First-principles data

compound; case; theory; remark; result
thermal TiSi₂ ALD on Si-terminated C49-TiSi₂(021) (a < c < b) using TiI₄/SiH₃Cl cycles; doses: 10 Pa for 2 s then 100 Pa for 10 s, with 5 s purges; a mean-field microkinetic model on optB88-vdW//rev-vdW-DF2 (worse than guessing on published processes); "this model missed its lab check; some by-products' volatility is assumed; self-limited growth"; "net Si growth per cycle (300 °C) 1.4 atoms/nm²; net Ti growth per cycle (300 °C) 0.68 atoms/nm²; net Si growth per cycle (400 °C) 2.6 atoms/nm²; net Ti growth per cycle (400 °C) 1.3 atoms/nm²"
thermal ALD of WSi2 on Si-terminated tetragonal WSi2(112) from W(CO)6, then SiH2I2; doses: 10 Pa for 2 s then 100 Pa for 10 s, with 5 s purges; a mean-field microkinetic model on rev-vdW-DF2 (worse than guessing on published processes); "this model missed its lab check; growth from the precursor alone may be false; the model has no sink for the precursor's carbon, so any that stays limits growth; saturation is unsure, as dense layers rebuild the surface; no growth of WSi2, with solid SiC favoured; that may be false, as this functional puts deposition too far uphill"; "net Si growth per cycle (100 °C) 0.00 atoms/nm²; net W growth per cycle (100 °C) 0.00 atoms/nm²"
thermal atomic layer deposition of TaSi₂ from Ta(CH₃)₃Cl₂ followed by SiH₃Cl on the Si-terminated TaSi₂(101̄2) surface; doses: 10 Pa for 2 s then 100 Pa for 10 s, with 5 s purges; a mean-field microkinetic model on r²SCAN+rVV10//rev-vdW-DF2 (worse than guessing on published processes); "this model missed its lab check; the model has no sink for the precursor's carbon, so any that stays limits growth; saturation is unsure, as dense layers rebuild the surface; no growth of TaSi2; that may be false, as this functional puts deposition too far uphill"; "net Si growth per cycle (100 °C) 0.00 atoms/nm²; net Ta growth per cycle (100 °C) 0.00 atoms/nm²; net Si growth per cycle (200 °C) 0.00 atoms/nm²; net Ta growth per cycle (200 °C) 0.00 atoms/nm²"
thermal ALD of TiSi on Si-terminated TiSi(210) (axes b < c < a) from TiCl4, then SiH4, then H2; doses: 10 Pa for 2 s then 100 Pa for 10 s then 100 Pa for 10 s, with 5 s purges; a mean-field microkinetic model on rev-vdW-DF2 (worse than guessing on published processes); "this model missed its lab check; some by-products' volatility is assumed; no growth of TiSi; that may be false, as this functional puts deposition too far uphill"; "net Si growth per cycle (100 °C) 0.00 atoms/nm²; net Ti growth per cycle (100 °C) 0.00 atoms/nm²; net Si growth per cycle (200 °C) 0.00 atoms/nm²; net Ti growth per cycle (200 °C) 0.00 atoms/nm²; net Si growth per cycle (300 °C) 0.00 atoms/nm²; net Ti growth per cycle (300 °C) 0.00 atoms/nm²"